Calculated properties

## CaGaZn3 (100) in I4mm, no. 107, 8.3 Å film
SCAN+rVV10 results
remark: doubtful: it includes the strain energy of another functional's geometry
surface energy: 1.15 J/m²

## Br6Cs2HgSn in R-3, no. 148, neutral mercury on the cesium site, 30-atom cell
GGA-PBEsol results
mean outward shift of the defect site's first shell of neighbours: 0.034 Å
largest shift of a host atom: 0.248 Å

## PtSSe in Pm, sheet, 2 layers
HSE06+D3 results
calculated smallest direct gap: 1.686 eV

## FeTi2 (001) in I4/mmm, no. 139, 9.4 Å film
r²SCAN results
remark: doubtful
work function: 3.73 eV

## Al4InPSb4 in I-4, no. 82
GGA-PBEsol results
volume: 28.1 Å³ per atom

## Cu4MnSc5 in P4/mmm, no. 123
GGA-PBEsol results
elastic constant C13: 72.04 GPa
elastic constant C33: 131.4 GPa
elastic constant C44: 52.82 GPa
largest spin moment on one atom: 1.662 μB
Poisson's ratio (Hill average): 0.312
longitudinal speed of sound in a polycrystal: 5.231 km/s

## HfSe6TaZr in R3, no. 146
DFT-LDA results
remark: doubtful: it includes the strain energy of another functional's geometry
energy of formation: -1.14 eV per atom

## HfGe in Cmcm, (100) surface, 9.3 Å film
GGA-PBEsol results
surface energy: 2.20 J/m²